DFT results

r2SCAN+rVV10 run on OH-terminated amorphous SiO2 (4.1 OH nm⁻²), reaction [C2H3O2]* + Mo(PhEt)2 → [C2H3O2]Mo(PhEt)* + PhEt (Mo(PhEt)2 = bis(ethylbenzene)molybdenum) at a full inhibitor layer of acetic acid (bound by AcOH + OH* → C2H3O2* + H2O; 3.4 per nm²), less one molecule per cell,, supercell area of 1.45 nm² (remark: not checked against measurements; one patch of a glass that a learned potential made; the separated products may be too high; the slab has a lower form) finished: energy of the separated products relative to the separated reactants = 1.55 eV
rev-vdW-DF2 run on CH3N* → CH2N* + H* on the Si-terminated TaSi2(10-12) surface (remark: not checked against measurements; the surface itself rearranges) finished: ΔrE for separately adsorbed species = 0.38 eV